DFT results

Co8Au (space group I4/mmm), (001) surface, 5.3 Å film / HISS (remark: doubtful: the run may have ended in a false, metastable or unconverged electronic or spin state) / work function φ: 4.2 eV
GdScO$_3$ (gadolinium scandate) (space group Pnma, orthorhombic), Rh at the Gd position, 1-in-8 replacement / HSE / theoretical largest eigenvalue gap in the neighborhood of the Fermi level: 3.571 eV / theoretical energy gap between occupied and unoccupied states: 3.571 eV / total magnetization of the cell: 49 μ_B / largest on-site spin moment: 6.861 μ_B